Computed values

With PBE+D4, we obtain for the (010) face of LiNa2N3O6 (Imm2) (10.3 Å thick layer) a VBM depth below vacuum of 5.17 eV.